| Crystal | Symmetry | Case | Theory | Remark | Result |
|---|---|---|---|---|---|
| isolated Ru⁰–Ba⁰ atom pair | - | lowest state identified, atoms colliding head-on, vs. initial relative kinetic energy | scalar-relativistic PBE0 | not checked against measurements | distance of closest approach at 1 eV 1.834 Å; distance of closest approach at 3 eV 1.761 Å; distance of closest approach at 10 eV 1.625 Å; distance of closest approach at 30 eV 1.443 Å; distance of closest approach at 100 eV 1.204 Å; distance of closest approach at 300 eV 0.973 Å |
| Ru on the Si site at the (110) twin boundary in MnP-type NiSi | - | 1 solute atom per 0.68 nm² | DFT (PBEsol) | not checked against measurements | solute binding energy at the most stable site relative to a substitutional site in bulk NiSi, negative if bound -1.15 eV |
| hydroxylated alpha-Al2O3 (0001) carrying 15.3 × 10¹⁴ bridging OH/cm² | - | band of the skeletal bend at Al bonded to six O (mixed with the Hf-O stretch of O bonded to two Al and Hf; Al-O stretch of O bonded to two Al and Hf; one mode per cell) at the reacting site after the step O-H* + HfCl4 → O-HfCl3* + HCl, in-plane cell area of 1.4 nm² | DFT (PBEsol) | such values missed their lab check in r2SCAN+rVV10; the product may have lower forms | wave number (harmonic) 740 cm^-1 |
| isolated Sn⁰–Os⁰ atom pair | - | state: lowest found, energy reference: free atoms | scalar-relativistic CCSD(T) | not checked against measurements | energy relative to the separated atoms at R = 1 Å 296.4 eV |
| (110)-oriented rock-salt MgO/BeO superlattice | - | 3/1 cation-layer stacking, stress-free, Pm symmetry | DFT (PBEsol) | not checked against measurements | lowest optical phonon frequency ω(Γ) for the 16-atom cell with no LO-TO correction 215 cm^-1; max. optical phonon freq. at Γ (16-atom cell, no NAC) 903 cm^-1 |
| dissociative (e,2e) reaction of gas-phase MoO2(NH2)2 leading to neutral MoO(NH2)2 and the O⁺ ion | - | - | ωB97M-V//ωB97X-D3(BJ) | not checked against measurements; a ground state's spin is unsure | thermodynamic threshold energy at 0 K 20.23 eV |
| V_O–Cl complex near the a-SiO2/a-InGaZnO4 interface, model 2 | - | within non-crystalline InGaZnO4, 2.3 Å from interface no. 1 | HISS | one site in one model; shallow levels aren't counted | lowest-formation-energy charge state across the whole amorphous InGaZnO4 band gap 1 e |
| the gas-phase dissociative ionization e⁻ + GeH2F → GeHF + H⁺ + 2 e⁻ | - | - | ωB97M-V//ωB97X-D3(BJ) | not checked against measurements | thermodynamic threshold energy at 0 K 15.22 eV |
| diamond-cubic Ge | Fd-3m | As on Ge's site next to P on Ge's site, in its lowest form at each charge | HSE06 hybrid DFT | the pair may not be bound; a charge isn't stable at this strain | charge transition level ε(+2/+1) relative to the VBM at +2% biaxial strain in the (001) plane, most favorable defect orientation -0.005 eV |
| MoOCl4 | P-1 | - | optB88-vdW//rev-vdW-DF2 | not checked against measurements; has imaginary modes | ΔGf at 200 °C (harmonic phonons) relative to solid Mo, O2(g) at 1 bar and Cl2(g) at 1 bar -0.988 eV atom⁻¹; ΔGf at 300 °C (harmonic phonons) relative to solid Mo, O2(g) at 1 bar and Cl2(g) at 1 bar -0.925 eV atom⁻¹; ΔGf at 400 °C (harmonic phonons) relative to solid Mo, O2(g) at 1 bar and Cl2(g) at 1 bar -0.863 eV atom⁻¹ |
| fluorine-on-oxygen substitutional defect in amorphous indium-gallium-zinc oxide (In:Ga:Zn molar ratio of 2:1:3) | - | site: O, original coordination: 2 Zn (1.98, 2.02 Å) + 2 In (2.07, 2.23 Å), Fermi level: CBM, reference states: ½F2 and ½O2 | HISS | a learned potential made the glass; not checked against measurements; one site in one model | E_f (q = +1) -0.40 eV |
| SiMe3(OH) adsorbed on bare CoSi2(111), ending in a Si-Co-Si trilayer | - | 0.91 intact molecules per nm² | r2SCAN+rVV10 | - | min. d(O–Si), adsorbate O to surface Si 1.87 Å; largest adsorption-induced change in Si-O bond length 0.089 Å; largest adsorption-induced change in O-H bond length 0.022 Å; largest adsorption-induced change in Si-C bond length -0.019 Å |
| the aqueous cleavage of the Ge-Si bond of GeH2(OH)-SiH3 (a cluster model of SiGe) by HF | - | 3 further explicit waters, etchant at 1 mol/L, direct path with no adduct | ωB97M-V/C-PCM//B3LYP-D4 | this method missed its lab check; ωB97M-V's barriers for Ge and SiGe are far above those from measured etch rates | Gibbs energy of activation at 25 °C taken as the largest increase from the reactants or any preceding minimum 159.6 kJ mol⁻¹; log₁₀(k_TST/s⁻¹) per bond (25 °C, [etchant] = 1 M) -15.2 |
| amorphous HfO2 with 6.7 F/nm² | - | reaction Hf* + F* + HBr(g) → HfBr* + HF(g) at a top Hf atom (originally bonded to 5 F and 1 O), surface area of 1.19 nm² per cell | rev-vdW-DF2//r2SCAN+rVV10 | not checked against measurements; one patch of a glass that a learned potential made; the surface is metastable, as it has a lower form | ligand uptake energy (negative = exothermic) 0.19 eV |
| ZrAl | Cmcm | Al vacancy | RPBE + transition-state theory with r2SCAN vibrations | the same calculation in r2SCAN missed its lab check on diffusion in compounds | log10(D_defect,a / cm² s⁻¹) at 300 °C -17.9 |
| low-density a-InGaZnO4 model with ρ = 5.53 g·cm⁻³ | - | In atom (neighbours O at 2.06, 2.06, 2.11, 2.13 and 2.23 Å; H at 2.11 Å; nearest metal Zn at 3.11 Å; 2.11 Å from the defect) at interstitial H (charge 0; as H on metal; nearest metals In at 2.1 Å, In at 2.7 Å, In at 2.8 Å, Zn at 3.0 Å and In at 3.4 Å) | r2SCAN meta-GGA | a learned potential made the glass; this form is never the stable one in HSE06 | site-projected s spin magnetisation (PAW sphere) -0.009 electrons; p contribution to the atom's net spin in its projector augmented-wave (PAW) sphere -0.002 electrons; d component of the site-projected spin magnetisation (PAW sphere) 0.011 electrons |
| gaseous WOI | - | name: iodooxotungsten | CCSD(T)//ωB97X-D3(BJ) | not checked against measurements; probably a little low, as the bonds to iodine come out too short | vertical electron affinity EA_v 1.80 eV |
| methylated amorphous SiO2 with 2.8 Si-CH3/nm² and 1.4 OH/nm² (model of SiOCH) | - | bis(cyclopentadienyl)cobalt adsorbed on a full inhibitor layer of bis(dimethylamino)dimethylsilane (bound by SiMe2(NMe2)2 + H* → SiC4H12N* + C2H7N; 0.7 per nm²), A = 1.45 nm² per cell | r2SCAN+rVV10 | not checked against measurements; one patch of a glass that a learned potential made; the slab may have a lower form | ΔE_ads for the molecularly adsorbed state (negative = stable) -0.61 eV |
| gaseous [LiH]2 | - | name: lithium hydride dimer | binary-encounter-Bethe (BEB) theory on Hartree-Fock orbitals with an ωB97M-V threshold | not checked against measurements | maximum total electron-impact ionization cross section 5.62 Å²; electron energy E_max at peak ionization cross section 41 eV |
| shorted SrRuO3(001)/PbTiO3(001)/SrRuO3(001) MFM stack (tetragonal P4mm ferroelectric, RuO2 electrode termination) | - | 21 cation planes thick, ending in PbO, cubic perovskite SrRuO3 strained to fit the film, abrupt single-domain model, planes counted from the interface that the polarization points away from | r2SCAN+rVV10 | not checked against measurements | N(EF) in cation plane 19 0.0031 per eV per cation; N(EF) in cation plane 20 0.031 per eV per cation; N(EF) in cation plane 21 0.11 per eV per cation |
| Al/Al(111), single adatom at an A-type step with alternating Al and Mn edge atoms | - | - | transition-state theory on PBEsol | the same calculation in r2SCAN+rVV10 missed its lab check on barriers; the added element's arrangement is assumed; only a scale, as the barrier is under 3 kT | jump rate per path over the step edge to the lower terrace at 25 °C 2.6e+12 s⁻¹; jump rate per path over the step edge to the lower terrace at 100 °C 2.6e+12 s⁻¹; jump rate per path over the step edge to the lower terrace at 250 °C 2.6e+12 s⁻¹; jump rate per path over the step edge to the lower terrace at 400 °C 2.6e+12 s⁻¹ |
| hydrogen interstitial defect in a-Sn-Zn-O, Sn/Zn = 1/2 | - | H bound to a pair of Zn atoms at distances of 1.61 and 1.97 Å, q = -1, no O closer to H than the one at 2.71 Å | r2SCAN meta-GGA | a learned potential made the glass; this method's wavenumbers just missed their lab check | highest hydrogen mode frequency, harmonic 1570 cm^-1; QTAIM charge of H -0.43 e |
| the Σ5 (210)[001] symmetric tilt grain boundary in rock-salt TaC | - | - | PBEsol + Landauer transport | the same calculation in r2SCAN missed its lab check on pure metals' clean boundaries | RA 2.20 fΩ m²; ⟨R⟩, average electron reflection probability 69.6 %; Landauer conductance per unit area 0.3170 ×10¹⁵ S/m² |
| isolated Sb⁰–Hf⁰ atom pair | - | collision treated classically, repulsive wall only, lowest state found, as a function of relative translational energy | scalar-relativistic LDA | not checked against measurements | diffusion cross section at 100 eV 5.54 Å²; diffusion cross section at 300 eV 3.57 Å²; diffusion cross section at 1000 eV 2.04 Å²; diffusion cross section at 3000 eV 1.15 Å² |
| gas-phase reaction BHCl2 → BCl2 + H | - | - | a collision-limit estimate on CCSD(T)//PBE0-D3(BJ) | not checked against measurements | upper bound on log10(k∞/s⁻¹) at 200 °C -31.6; upper bound on log10(k∞/s⁻¹) at 300 °C -23.1; upper bound on log10(k∞/s⁻¹) at 400 °C -17.2 |
| B substituting for Si at the coincidence interface of B20 CoSi(001) with O-terminated α-quartz SiO2(0001) | - | one solute atom per 1.54 nm², matched at 8:7 surface cells, rotated by 0°, SiO2 strained by 2.9% and 1.8% | DFT (PBEsol) | not checked against measurements; an idealized interface, with no sites tried inside the SiO2; the partner has distorted; the host has moments that may be an artifact; the interface was relaxed in a higher electronic state | solute binding energy at the most stable site relative to a substitutional site in bulk CoSi, negative if bound -1.01 eV |
| Cd + F dissociation channel of the isolated CdF molecule | - | - | PBE0-D3(BJ)//ωB97X-D3(BJ) | not checked against measurements | bond cleavage energy at 0 K 2.51 eV |
| amorphous multicomponent oxide with In, Ga and Zn cations in a mole ratio of 10:1:1 | - | O atom (bonded to 3 In and 1 Zn; to 3 In without the defect; 2.49 Å from the defect) at an O vacancy holding one H (charge -1; as H on metal; the missing O was bonded to 3 In; nearest metals Ga at 1.6 Å, In at 2.1 Å, In at 2.1 Å, In at 2.2 Å and In at 3.9 Å) | HSE06 on r2SCAN geometries | such values missed their lab check; a learned potential made the glass; it may ionize in a larger cell; metals trap two of the electrons, and in HSE06 such forms are almost never as stable as charge +1; the sign means little, as η is near 1 | C_Q(¹⁷O) 2.24 MHz |
| anatase TiO2 | I41/amd | interstitial Cl | DD-RSH-CAM | a lower state may be missing; a charge may not be stable; this method missed its lab check | (+1/0) CTL above the VBM 3.00 eV; (+1/0) CTL below the CBM 1.66 eV; (0/-1) CTL above the VBM 3.09 eV; (0/-1) CTL below the CBM 1.57 eV |
| nitrogen-on-oxygen substitutional defect in amorphous indium-gallium-zinc oxide (In:Ga:Zn molar ratio of 1:4:1) | - | net charge 0, N-Ga bond distances: 1.91/1.93/1.99 Å | r2SCAN meta-GGA | a learned potential made the glass | Bader charge on that N atom -1.21 e |
| elementary step (CH3)3CNH* + O* → (CH3)3CN* + OH* on Mo(110) | - | - | rev-vdW-DF2 | this method missed its lab check | activation energy relative to the separately adsorbed reactants 0.94 eV |
| gas-phase dissociative ionization e⁻ + MeNHNH2 → CH3NHNH + H⁺ + 2 e⁻ | - | parent molecule: methylhydrazine | PBE0-D3(BJ)//ωB97X-D3(BJ) | - | thermodynamic threshold energy at 0 K 16.88 eV |